Computed values

| compound | system | functional | remark | E_seg relative to a substitutional site in bulk Cu (negative if bound) [eV] |
|---|---|---|---|---|
| Pd at the Σ7 (321)[-111] symmetric tilt grain boundary in fcc Cu | substituting for Cu 1.1 Å from the boundary plane, one solute atom per 0.96 nm² | r2SCAN | this method missed its lab check | -0.06 |